Computed values

We ran DFT (LDA) on a 2D sheet of W2SSe3 (C2/m, no. 12) (layer number N = 1) (remark: doubtful) and found that its ionization energy is 5.30 eV.